| formula | system | theory | remark | result |
|---|---|---|---|---|
| a-Si<sub>3</sub>N<sub>4</sub> with 4.3 NH<sub>2</sub>/nm² and 4.3 NH/nm² | phenol adsorbed, slab cell with a surface area of 1.16 nm² | r²SCAN+rVV10 | one patch of a glass that a learned potential made; the slab has a lower form | shortest distance from the molecule's H to the surface's N 1.67 Å; shortest distance from the molecule's O to the surface's H 2.20 Å; elongation of the molecule's most stretched O-H bond on adsorption 5 %; net Bader charge of the adsorbed molecule -0.07 e |
| AlN(0001) with 0.75 ML NH<sub>2</sub> + 0.25 ML NH<sub>3</sub> on the surface Al atoms | tris(acetylacetonato)ruthenium adsorbed, slab cell with a surface area of 1.00 nm² | r²SCAN+rVV10 | crowded by its periodic images; the polar slab has an unscreened field | shortest distance from the molecule's H to the surface's N 2.59 Å; net Bader charge of the adsorbed molecule -0.03 e |